r2SCAN + a Boltzmann size-effect model run on Heusler InMgNi2, (111) top surface, current in that plane and perpendicular to [10-1], single crystal with fully diffuse surfaces (remark: not checked against measurements; its bulk resistivity comes from a calculation that missed its lab check) finished: square-wire resistivity at 295 K and 5 nm linewidth = 21.4 μΩ·cm, square-wire resistivity at 295 K and 10 nm linewidth = 14.1 μΩ·cm, square-wire resistivity at 295 K and 20 nm linewidth = 10.3 μΩ·cm
r2SCAN + a Boltzmann size-effect model run on rock-salt TiC [Fm-3m], (001) top surface, current in that plane and perpendicular to [110], single crystal with fully diffuse surfaces (remark: not checked against measurements; its bulk resistivity comes from a calculation that missed its lab check) finished: square-wire resistivity at 295 K and 5 nm linewidth = 59.1 μΩ·cm, square-wire resistivity at 295 K and 10 nm linewidth = 35.6 μΩ·cm, square-wire resistivity at 295 K and 20 nm linewidth = 23.4 μΩ·cm
r2SCAN + a Boltzmann size-effect model run on LaPt [Cmcm, No. 63], (100) top surface, current in that plane and perpendicular to [001], single crystal with fully diffuse surfaces (remark: not checked against measurements; its bulk resistivity comes from a calculation that missed its lab check) finished: square-wire resistivity at 295 K and 5 nm linewidth = 59.7 μΩ·cm, square-wire resistivity at 295 K and 10 nm linewidth = 41.5 μΩ·cm, square-wire resistivity at 295 K and 20 nm linewidth = 32.7 μΩ·cm
r2SCAN + spin-orbit coupling + a Boltzmann size-effect model run on PtCd [P4/mmm], averaged over orientations, single crystal with fully diffuse surfaces (remark: not checked against measurements; its bulk resistivity comes from a calculation that missed its lab check) finished: square-wire resistivity at 295 K and 5 nm linewidth = 27.4 μΩ·cm, square-wire resistivity at 295 K and 10 nm linewidth = 16.1 μΩ·cm, square-wire resistivity at 295 K and 20 nm linewidth = 10.2 μΩ·cm, square-wire resistivity at 295 K and 50 nm linewidth = 6.66 μΩ·cm
r2SCAN + a Boltzmann size-effect model run on Ti2AlN [P63/mmc], (10-10) top surface, current in that plane and perpendicular to [-12-10], single crystal with fully diffuse surfaces (remark: not checked against measurements; its bulk resistivity comes from a calculation that missed its lab check) finished: square-wire resistivity at 295 K and 5 nm linewidth = 40.7 μΩ·cm, square-wire resistivity at 295 K and 10 nm linewidth = 33.1 μΩ·cm, square-wire resistivity at 295 K and 20 nm linewidth = 28.7 μΩ·cm
r2SCAN + a Boltzmann size-effect model run on NiSc [Pm-3m, No. 221], (110) top surface, current in that plane and perpendicular to [001], single crystal with fully diffuse surfaces (remark: not checked against measurements; its bulk resistivity comes from a calculation that missed its lab check) finished: square-wire resistivity at 295 K and 5 nm linewidth = 23.3 μΩ·cm, square-wire resistivity at 295 K and 10 nm linewidth = 15.5 μΩ·cm, square-wire resistivity at 295 K and 20 nm linewidth = 11.6 μΩ·cm
r2SCAN + a Boltzmann size-effect model run on D023 Al3Zr [I4/mmm, No. 139], (101) top surface, current along [010], single crystal with fully diffuse surfaces, D023 structure (remark: not checked against measurements; its bulk resistivity comes from a calculation that missed its lab check) finished: square-wire resistivity at 295 K and 5 nm linewidth = 40.3 μΩ·cm, square-wire resistivity at 295 K and 10 nm linewidth = 24.3 μΩ·cm, square-wire resistivity at 295 K and 20 nm linewidth = 16.1 μΩ·cm
PBEsol + a Boltzmann size-effect model run on MoPt2 [Immm], (110) top surface, current in that plane and perpendicular to [1-11], single crystal with fully diffuse surfaces (remark: not checked against measurements; its bulk resistivity comes from a calculation that missed its lab check; the lattice has imaginary phonons at 295 K in one or more functionals) finished: square-wire resistivity at 295 K and 5 nm linewidth = 38.5 μΩ·cm, square-wire resistivity at 295 K and 10 nm linewidth = 27.8 μΩ·cm, square-wire resistivity at 295 K and 20 nm linewidth = 22.4 μΩ·cm